Computed values

At the r²SCAN level, monoclinic Na2O6IBr [P2_1] (remark: doubtful: it includes the strain energy of another functional's geometry) shows a ΔE_mix vs. P213 NaO3Br and P213 NaO3I of 4.358 meV atom⁻¹. At the PET-MAD-S 1.6+D3(BJ) (machine-learned potential) level, the (010) surface of NaCuO2 [C2/m] (4.2 Å film) shows a γ_surf of 2.41 J/m^2. According to PET-MAD-S 1.6 (machine-learned potential), a (11-20)-oriented surface of rhombohedral HfZrC2 [R-3m] (6.6 Å thick film) has a γ_surf of 3.51 J/m^2. At the HSEsol level, a two-dimensional (2D) nanosheet of ScSbSeTe2 (remark: doubtful) shows an ionization potential (IP) of 5.58 eV. At the PBEsol+D3 level, a (11-20)-oriented surface of trigonal MgCdAsCl [P3m1] (8.8 Å thick film) (remark: doubtful: the cells may differ in a second way, such as a distortion that only some of them made, so their differences needn't come from the stated change) shows an ionization potential (IP) of 5.37 eV. According to WC, a (001)-oriented surface of B20 nickel monosilicide (6.7 Å thick film) has a work function φ of 4.56 eV. As measured, NiSi (Pnma) has a work function of 4.82 eV. At the PBEsol level, a (0001)-oriented surface of dhcp palladium [P6_3/mmc] (4.5 Å thick film) shows an average nearest-neighbor distance of 2.733 Å, a separation of the film's two opposite outermost atomic planes of 2.252 Å and a shortest nearest-neighbor distance of 2.733 Å. At the rSCAN level, a substitutional Cu dopant in Ir (iridium) (1/27 substitution) shows an electronic density of states near the Fermi level (within about 0.4 eV) of 0.959 states/eV per atom. At the PBE level, N substituting for O (site 1 of 8) in MgZnO2 [Cm] (1 in 16) shows an a-axis lattice constant of 21.68 Å, a b of 3.321 Å, a c-axis lattice parameter of 5.701 Å, a doped-site bond distance d_avg, averaged over the 4 nearest neighbours of 2.035 Å and a lattice volume change on a per-atom basis of 0.666 %. At the PET-OMat-S (machine-learned potential) level, rhombohedral NiSnAs2 [R3m] shows an average volume per atom of 23.4 Å³/atom. At the HSE06 level, the (010) surface of Zn2CdHg3Te6 [Cm] (6.7 Å film) shows a theoretical smallest direct gap of 2.299 eV. According to r²SCAN, tetragonal Ta3Mo3N4 [P4mm] (remark: doubtful: it includes the strain energy of another functional's geometry) has a ΔHf of -0.86 eV/atom. According to HSE03, InN (indium mononitride) has a theoretical band gap of 0.40 eV. In the lab, it shows a band gap of 0.7 eV (wurtzite, 298 K, approximate). According to PET-OMAD-S (machine-learned potential), neutral Li in an interstitial position in wurtzite zinc monosulfide [P6_3mc] (sulfur-rich, 36 atoms/cell) has a formation energy of -0.12 eV. According to LDA, a neutral S-on-Se antisite in a sheet of In2SeS (periodic cell with 36 atoms) (remark: doubtful) has an electron affinity χ of 4.67 eV. At the PBEsol level, a substitutional Ge impurity at the Sb site in half-Heusler NiMnSb (12.5% Ge doping) shows an a-axis lattice constant of 5.780 Å, a doped-site bond distance d_avg, averaged over the 4 nearest neighbours of 2.447 Å and a lattice volume change on a per-atom basis of -2.015 %.